DFT results

near-interfacial V_O defect with one N atom added, a-Al2O3 on a-InGaZnO4, within non-crystalline InGaZnO4, 6.4 Å from interface no. 1; HSE06 hybrid DFT (remark: one site in one model; includes a wider rearrangement of the stack; its depth differs with its charge; not checked against measurements); N binding energy at fixed charge state q = +1 (free-atom reference, positive = bound): 3.65 eV
V_O + N near the interface of a-Al2O3 on bixbyite In2O3(001), within non-crystalline Al2O3, 5.2 Å from interface no. 1; HISS (remark: one site in one model; the defect moves or rebonds away from this site; includes a wider rearrangement of the stack; not checked against measurements); N binding energy at fixed charge state q = +1 (free-atom reference, positive = bound): 4.38 eV
near-interfacial V_O defect with one N atom added, a-Al2O3 on a-InGa3Zn2O8, within non-crystalline Al2O3, 0.7 Å from interface no. 1; HSE06 hybrid DFT (remark: one site in one model; a lower structure may be missing; includes a wider rearrangement of the stack; not checked against measurements); N binding energy at fixed charge state q = +2 (free-atom reference, positive = bound): 1.24 eV; N binding energy with EF at midgap of a-InGa3Zn2O8 (free-atom reference, positive = bound): 1.62 eV
an O vacancy with added N near the interface of amorphous Al2O3 on amorphous In3GaZn2O8, 0.6 Å into the amorphous In3GaZn2O8 from interface 2; HISS (remark: one site in one model; a lower structure may be missing; not checked against measurements); binding energy Eb referenced to an isolated N atom, positive for a bound state, for the Fermi level at the conduction band minimum of amorphous In3GaZn2O8: 5.89 eV